First-principles data

crystal	symmetry	method	DOS within ~0.2 eV of EF [states/eV per atom]	G_Hill [GPa]	aggregate Young's modulus Y (VRH) [GPa]	C11 [GPa]	C12 [GPa]	C13 [GPa]
HgCd4O5	I4/m, #87	LDA	0.165	50.66	137.6	235.9	127.2	119.0